SiPSe (space group C2); r2SCAN+rVV10; bulk modulus 29 GPa